First-principles data

- BaCu2Si(100) [Pmmn, #59], slab thickness = 8.3 Å: GAM E_vac − E_F 2.75 eV
- CaCoNiGe2(100) [I-4m2, #119], slab thickness = 5.9 Å: hybrid DFT (HSE06) (remark: doubtful) E_vac − E_F 3.82 eV
- Ta4PtNi, (101) surface slab, about 8 Å thick, with copper in place of the outermost nickel: hybrid DFT (HSE06) E_vac − E_F 4.44 eV
- MgTi5(11-20) [P-6m2, #187], slab thickness = 7.3 Å: DFT (PBEsol) E_vac − E_F 3.40 eV